Computed values

We ran ωB97X-D3(BJ) on the formation of Al(GeH2Cl)Cl2 from AlCl3 and GeH2 via gas-phase insertion (remark: the bond is only partly broken in the product) and found that its reaction entropy at 298 K and 1 bar is -146.5 J/(mol K) and its zero-point contribution to the reaction enthalpy is 13.0 kJ/mol.
When the reaction CN* → C* + N* on Ir(100) is calculated with harmonic transition-state theory on r2SCAN+rVV10//rev-vdW-DF2 (remark: the same calculation in rev-vdW-DF2 missed its lab check on barriers), the log10 of the forward rate constant in s⁻¹ (200 °C) is -4.0, the log10 of the forward rate constant in s⁻¹ (300 °C) is -1.0, the log10 of the forward rate constant in s⁻¹ (400 °C) is 1.1 and the log10 of the backward rate constant in s⁻¹ (300 °C, per site at unit coverages) is -2.4.
We ran r2SCAN molecular dynamics on one impact of a neutral 50 eV Ar atom on reconstructed variant of F-bearing amorphous SiO2 (incident at 30° from the normal, on a line that passes 1.22 Å from F at the top and 0.88 Å from O 3.1 Å below the top, slab at 0 K, depths below the host's highest atom, negative above it) (remark: one trajectory, not a mean; a learned potential made the glass) and found that its kinetic energy of the slab (at 199 fs) is 17.33 eV, its kinetic energy of the slab (at 240.5 fs) is 16.69 eV and its kinetic energy of the slab (at 322.9 fs) is 13.33 eV.
We ran one-shot HSE06 on r2SCAN+rVV10 orbitals and geometries on an antipolar o-HfO2 (211) film (Pbca, freestanding, 5 cation layers thick) (4 O removed from each face of the 89 Å² slab cell with 2 F added for each one, indexed using cell edges of 10.0, 5.2 and 5.0 Å) (remark: not checked against measurements) and found that its surface energy (mean of both faces, relative to the crystal and free HF and H2O at 0 K) is -0.15 J/m², its energy relative to the bulk monoclinic (P21/c) phase and free HF and H2O at 0 K is 15.2 meV per cation, its energy of the crystal that it was cut from relative to the bulk monoclinic (P21/c) phase is 56.9 meV per cation, its energy change from the bare film (per O replaced by 2 F, taking up HF and giving off H2O, negative if favorable) is -1.937 eV and its change in ionisation energy from the bare film (from the bulk band edge, mean of both faces) is 0.76 eV.
When Fe_i in Al3GaP4 [#215] (alloy with an ordered atomic arrangement) is calculated with DFT (r2SCAN) (remark: a lower state may be missing), the unpaired electrons (charge +3) is 5, the unpaired electrons (charge +2) is 4, the unpaired electrons (charge +1) is 3, the unpaired electrons (charge 0) is 2, the local moment on the Fe atom (charge +3, in its PAW sphere) is 3.31 μB and the local moment on the Fe atom (charge +2, in its PAW sphere) is 3.10 μB.
When C_Al–Ge_Al in corundum (Al2O3) (charge +1, spin 1/2, about C3 symmetry, nucleus: Al with 6 O at 1.88 to 1.96 Å, 2.75 Å from the atom with the most spin) is calculated with hybrid DFT (HSE06) (remark: the isotropic part lacks core polarization), the isotropic ²⁷Al hyperfine coupling a is -6.80 MHz and the axial ²⁷Al hyperfine coupling b (A∥ = a + 2b) is 1.58 MHz.
When Mg_Si–P_Si in 4H-SiC [#186] (4H polytype, charge -1, on the Si site with 4 C at 1.88 to 1.89 Å, atom: P with 4 C at 1.73 to 1.84 Å, part of the defect) is calculated with DFT (r2SCAN), the Bader charge of P (ground state) is 2.39 e.
When an O atom (neighbours Ga at 1.86 Å (which has 4 O), Ga at 1.96 Å (3 O), In at 2.14 Å (6 O); 2.28 Å from the defect) at an O vacancy (charge 0; the missing O was bonded to 3 Ga; nearest metals Ga at 1.2 Å, Ga at 1.7 Å, Ga at 3.0 Å, Zn at 3.1 Å and Ga at 3.5 Å) in amorphous In-Ga-Zn oxide (In:Ga:Zn = 1:4:1) is calculated with DFT (r2SCAN) (remark: such values missed their lab check; a learned potential made the glass), the quadrupole coupling C_Q of ¹⁷O is 5.51 MHz and the field-gradient asymmetry η is 0.64.
When K on Si's site in beta-Si3N4 [P63/m] (charge -3, K relaxed off the site, like an interstitial beside a vacancy, no free-carrier scattering, 1e20 defects/cm³) is calculated with PBEsol (partly with r2SCAN force constants) + T-matrix and Boltzmann transport (remark: the same calculation in r2SCAN missed its lab check on dopants that give free carriers; the defect's scattering is probably a little low; this method makes the pure crystal's conductivity far too high; rough, as a distortion around the defect is nearly unstable), the mean phonon-defect scattering rate from the force-constant change alone (2 THz) is 2.0 ns⁻¹, the mean phonon-defect scattering rate from the force-constant change alone (3 THz) is 76 ns⁻¹, the mean phonon-defect scattering rate from the force-constant change alone (4 THz) is 33 ns⁻¹, the mean phonon-defect scattering rate from the force-constant change alone (6 THz) is 200 ns⁻¹, the mean phonon-defect scattering rate from the force-constant change alone (8 THz) is 250 ns⁻¹ and the mean phonon-defect scattering rate from the force-constant change alone (12 THz) is 210 ns⁻¹.
We ran rev-vdW-DF2 on CH2OH adsorbed on the (321) face of molybdenum already covered with 2.4 cyclopentadienyl ligands per square nanometer (slab cell with a surface area of 1.67 nm²) (remark: this method missed its lab check on clean surfaces; the layer has a lower arrangement that the search missed) and found that its formation energy (against CH4(g), H2O(g) and H2(g)) is 0.90 eV.
When an O atom (bonded to 4 Zn; 3.99 Å from the defect) at interstitial H (charge +1; as a hydroxyl; nearest metals Zn at 2.5 Å, Zn at 2.5 Å, Ga at 2.7 Å, Zn at 2.9 Å and Zn at 3.3 Å) in Ga-Zn-O in the amorphous phase (Ga:Zn at. ratio 1:5) is calculated with DFT (r2SCAN) (remark: not checked against measurements; a learned potential made the glass; without the cell's charged background, about 0.2 eV higher per unit of positive charge; with the core hole its sign may differ), the initial-state O 1s binding-energy shift (relative to its element's mean in the defect-free film) is 0.42 eV and the initial-state O 1s binding-energy shift (relative to the same atom without the defect) is 0.09 eV.
We ran DFT (PBEsol) on the band of the skeletal bend at C bonded to O and W (mixed with the skeletal bend at W bonded to five C and four Ru; the higher in wavenumber of 2 such; 5 modes per cell) at the reacting site before the step W(CO)5* → W(CO)4* + CO* (earlier: W(CO)6 dissociates at its bond to CO) on uncovered (0001) face of ruthenium (1.0 nm² per periodic cell) (remark: such values missed their lab check in r2SCAN+rVV10) and found that its harmonic wavenumber (intensity-weighted mean) is 498 cm-1.